MPB, on r2SCAN with the gap of HSE06 run on GaCuGeSiAsP3 in P1, triclinic finished: smallest centre-to-centre separation of a waveguide pair at λ = 1550 nm = 995 nm
MPB, on r2SCAN with the gap of HSE06 run on GaPtTiLi in F-43m, cubic finished: smallest centre-to-centre separation of a waveguide pair at λ = 1550 nm = 771 nm
MPB, on r2SCAN+rVV10 with the gap of HSE06 run on W4As2Se11 in P3, trigonal finished: smallest centre-to-centre separation of a waveguide pair at λ = 1550 nm = 1057 nm
MPB, on r2SCAN with the gap of HSE06 run on 1T-GeS2 in P-3m1 finished: smallest centre-to-centre separation of a waveguide pair at λ = 1550 nm = 1246 nm
MPB, on r2SCAN with the gap of HSE06 run on Ag2ZnSiTe4 in I-4 finished: smallest centre-to-centre separation of a waveguide pair at λ = 1550 nm = 1224 nm
MPB, on r2SCAN with the gap of HSE06 run on CuAgSb2Se4 in P2_1/m, monoclinic finished: smallest centre-to-centre separation of a waveguide pair at λ = 1550 nm = 890 nm
MPB, on r2SCAN+rVV10 with the gap of HSE06 run on W4B4Se11S in P-3m1, trigonal finished: smallest centre-to-centre separation of a waveguide pair at λ = 1550 nm = 1033 nm
MPB, on r2SCAN with the gap of HSE06 run on NiAs-type beryllium selenide finished: smallest centre-to-centre separation of a waveguide pair at λ = 1550 nm = 1107 nm
MPB, on r2SCAN+rVV10 with the gap of HSE06 run on WBSe3 in P-3m1, trigonal finished: smallest centre-to-centre separation of a waveguide pair at λ = 1550 nm = 1008 nm
MPB, on r2SCAN with the gap of HSE06 run on Th2N2S in P-3m1, trigonal finished: smallest centre-to-centre separation of a waveguide pair at λ = 1550 nm = 1512 nm
MPB, on r2SCAN with the gap of HSE06 run on Mo4Ga3Se11 in P321, trigonal finished: smallest centre-to-centre separation of a waveguide pair at λ = 1550 nm = 1090 nm